Relaxed structures from a DFT study of these cases:
- P on Si's site with added H near the interface of HfO2/SiO2 on Si(001)
- P on Si's site near the interface of HfO2/SiO2 on Si(001)

They can include metastable forms and reference structures, such as a clean host or a free molecule. Learned potentials proposed many of the starting structures, and made any amorphous part.

A periodic cell (H4Hf33O130Si122), relaxed in r2SCAN:
289
Lattice="10.8885 0 0 0 10.8885 0 1.0762 -0.3654 37.9438" pbc="T T T"
O 2.928 2.621 0.103
O 8.399 8.006 0.174
Si 9.521 9.183 0.25
Si 4.088 3.767 0.265
Si 2.063 6.957 0.345
Si 1.651 1.643 0.382
Si 4.179 9.282 0.393
Si 7.568 1.708 0.53
Si 7.265 6.881 0.478
Si 9.25 3.48 0.576
Si 0.312 8.057 1.517
Si 5.738 2.687 1.621
Si 2.892 10.838 1.573
Si 3.084 5.363 1.692
Si 5.706 8.095 1.729
Si 8.539 10.815 1.685
Si 0.17 2.664 1.829
Si 8.377 5.284 1.765
Si 4.345 1.268 2.939
Si 1.635 4.047 3.048
Si 9.862 6.686 2.965
Si 1.614 9.421 2.971
Si 7.112 9.467 3.026
Si 7.005 3.993 3.126
Si 4.425 6.68 3.097
Si 9.858 1.183 3.162
Si 3.008 2.622 4.348
Si 3.001 8.064 4.348
Si 8.485 8.055 4.343
Si 8.426 2.594 4.404
Si 0.291 5.379 4.412
Si 5.705 10.805 4.354
Si 5.729 5.343 4.511
Si 0.335 10.722 4.462
Si 7.068 1.245 5.748
Si 9.816 3.968 5.738
Si 1.667 6.717 5.748
Si 4.377 9.407 5.723
Si 1.693 1.247 5.761
Si 4.342 3.947 5.78
Si 7.149 6.712 5.778
Si 9.825 9.374 5.771
Si 0.293 2.603 7.097
Si 5.72 2.584 7.121
Si 3.001 5.336 7.109
Si 8.496 5.329 7.135
Si 0.319 8.036 7.126
Si 5.753 8.062 7.112
Si 3.037 10.752 7.115
Si 8.451 10.77 7.08
Si 4.409 1.181 8.489
Si 9.814 1.23 8.454
Si 1.656 3.963 8.46
Si 7.09 3.96 8.451
Si 4.369 6.69 8.467
Si 9.894 6.669 8.499
Si 1.663 9.399 8.489
Si 7.137 9.415 8.467
Si 3.011 2.556 9.766
Si 8.438 2.585 9.805
Si 5.737 5.323 9.804
Si 8.548 8.08 9.802
Si 11.158 10.739 9.829
Si 0.358 5.314 9.882
Si 3.026 8.046 9.868
Si 5.777 10.713 9.87
Si 1.668 1.189 11.132
Si 4.379 3.885 11.109
Si 9.82 3.933 11.139
Si 7.165 6.718 11.068
Si 7.132 1.2 11.213
Si 1.709 6.688 11.289
Si 4.445 9.33 11.255
Si 9.86 9.396 11.289
Si 11.138 2.516 12.444
Si 8.469 5.363 12.427
Si 3.07 -0.109 12.508
Si 5.753 2.582 12.511
Si 3.124 5.25 12.542
Si 5.865 7.927 12.595
Si 8.439 10.744 12.648
Si 11.214 8.035 12.708
Si 1.545 3.974 13.707
Si 6.917 4.204 13.742
Si 5.067 5.953 13.732
Si 4.349 1.312 13.92
Si 9.786 1.269 13.958
Si 9.62 6.738 13.97
Si 1.854 9.395 13.96
Si 7.03 9.444 14.068
Si 10.894 5.131 15.037
Si 2.669 2.507 15.082
Si 8.582 3.007 15.138
Si 0.626 0.124 15.23
Si 5.247 10.505 15.269
Si 8.071 7.878 15.516
O 1.661 1.329 15.604
O 9.788 4.027 15.619
Si 3.536 8.825 15.677
Si 5.036 6.898 15.811
O 6.657 7.2 16.032
H 0.805 5.728 16.131
O 3.049 3.34 16.435
O 7.966 2.311 16.483
H 5.782 0.109 16.573
O 11.201 10.33 16.689
O 8.894 8.136 16.922
O 4.658 5.919 17.046
O 2.61 8.962 17.049
O 6.328 3.88 17.681
Si 1.237 9.493 17.745
Si 7.648 2.946 17.947
O 9.996 5.974 17.949
Si 2.515 3.401 17.968
O 0.973 3.979 18.043
Si 5.126 4.869 18.172
Si 9.751 7.557 18.183
O 11.196 8.274 18.256
O 9.07 3.603 18.434
O 2.593 1.912 18.575
Si 10.412 4.541 18.604
O 3.719 4.23 18.705
O 7.157 1.837 19.009
O 1.701 10.364 19.017
O 5.841 5.675 19.373
O 8.944 7.81 19.602
Si 1.969 0.925 19.68
O 11.411 1.583 20.037
O 6.582 10.308 19.988
O 10.64 4.79 20.175
O 9.015 0.593 20.326
Si 7.394 0.824 20.251
Si 6.318 5.335 20.872
O 2.884 0.779 20.992
Si 10.259 1.26 21.093
O 7.778 4.709 21.131
Si 9.159 8.136 21.184
Hf 5.954 9.003 21.309
O 5.233 4.29 21.506
O 6.32 6.836 21.52
O 10.338 9.108 21.483
O 3.214 5.915 21.645
O 6.992 1.402 21.695
Hf 9.684 4.641 21.832
O 4.11 8.4 21.896
O 9.92 2.607 21.995
O 7.822 8.737 22.01
O 9.298 6.753 22.085
O 1.511 7.87 22.108
O 2.791 3.304 22.242
Si 3.829 4.53 22.228
Si 2.966 7.343 22.349
O 10.821 0.415 22.361
O 5.318 10.451 22.589
Hf 3.129 1.208 22.91
Hf 11.51 9.385 23.084
O 11.257 4.973 23.152
Hf 7.535 6.799 23.314
O 2.504 10.111 23.334
Hf 6.485 1.011 23.589
O 1.489 1.934 23.736
O 4.867 2.154 23.68
O 6.424 5.186 23.789
O 3.761 4.807 23.867
O 8.811 4.991 23.945
Hf 10.345 1.669 24.004
O 8.316 2.105 24.05
O 3.28 7.366 24.029
O 5.834 7.767 24.05
Hf 4.38 9.332 24.117
Hf 1.802 3.95 24.187
O 11.403 7.944 24.607
O 10.584 -0.18 24.739
Hf 10.37 6.148 24.737
O 8.677 7.557 24.803
O 6.178 10.25 24.884
Hf 7.443 3.75 24.974
Hf 4.995 6.079 24.976
O 3.686 0.491 25.111
O 10.948 3.222 25.276
O 1.325 5.607 25.481
O 6.518 1.764 25.634
O 2.679 3.112 25.891
O 5.554 4.171 25.854
Hf 4.552 2.344 26
Hf 2.088 7.442 25.954
O 3.666 8.864 26.017
O 6.655 6.342 26.331
O 3.697 6.141 26.504
O 8.559 9.813 26.539
O 9.744 6.087 26.622
Hf 6.742 -0.21 26.762
Hf 8.24 7.649 26.802
Hf 10.458 10.513 26.771
O 1.42 0.865 26.86
O 7.959 3.818 26.878
O 1.196 9.192 26.859
Hf 2.969 10.537 26.905
O 9.891 1.551 26.989
Hf 0.906 2.801 27.14
O 4.731 0.73 27.412
O 6.444 8.833 27.574
Hf 6.438 4.903 27.831
O 4.98 3.305 28.076
O 1.845 7.004 28.051
O 9.868 7.991 28.098
O 7.312 1.101 28.217
O 10.358 3.981 28.205
O 2.259 3.851 28.305
Hf 8.835 2.557 28.357
Hf 3.215 5.62 28.46
O 7.936 6.173 28.544
Hf 9.874 5.906 28.769
O 5.141 6.314 28.832
O 2.71 9.751 28.863
O 10.565 10.414 28.865
Hf 11.628 8.582 28.98
Hf 5.631 1.761 29.236
O 0.907 1.934 29.34
O 7.232 3.487 29.391
Hf 5.729 8.276 29.385
O 5.409 10.458 29.724
O 3.71 1.501 29.88
O 11.043 6.962 30.117
Hf 2.364 2.991 30.183
O 9.255 1.946 30.255
O 2.94 5.117 30.366
O 7.329 8.153 30.382
Hf 3.57 10.356 30.51
Hf 10.87 0.553 30.574
O 9.492 4.702 30.746
O 4.344 8.432 30.85
O 11.742 9.399 30.885
O 5.81 2.532 31.226
Hf 7.889 3.274 31.377
O 1.926 0.871 31.593
O 1.034 3.724 31.605
Si 10.549 4.517 31.946
Si 7.677 8.412 31.939
O 3.464 3.377 32.08
O 7.051 4.957 32.069
Hf 11.135 7.88 32.132
O 2.363 7.218 32.25
O 9.142 7.865 32.207
O 9.852 0.137 32.254
O 7.436 9.973 32.255
Hf 2.482 5.192 32.438
Si 4.803 2.604 32.511
O 7.766 1.724 32.6
O 11.205 5.823 32.621
O 3.192 9.837 32.669
O 6.472 7.615 32.784
Si 8.373 0.265 32.885
O 4.245 1.113 32.873
O 4.707 5.951 32.936
Hf 4.029 7.949 32.949
Si 2.73 0.477 32.974
O 9.762 3.574 33.046
Si 6.355 5.953 33.099
O 5.43 3.307 33.841
O 11.187 8.707 33.932
O 1.917 0.754 34.303
O 2.43 5.176 34.395
O 8.236 0.049 34.502
O 7.176 5.83 34.504
Si 9.984 3.41 34.707
O 3.398 7.6 34.804
O 11.51 2.855 35.055
O 8.791 2.479 35.236
O 9.255 7.438 35.236
O 3.485 2.518 35.318
O 9.637 4.884 35.26
Si 1.957 1.928 35.433
Si 5.113 2.771 35.365
Si 2.438 6.42 35.425
Si 10.755 8.104 35.356
Si 7.811 1.212 35.538
O 6.199 1.543 35.507
Si 8.485 6.029 35.461
O 11.818 6.939 35.716
O 5.457 3.768 36.61
O 10.828 9.178 36.602
O 1.885 1.218 36.889
O 2.88 5.829 36.874
O 8.181 0.722 37.023
O 7.88 5.934 36.964
H 5.915 9.482 37.129
H 10.81 3.544 37.193
O 4.182 7.774 37.857
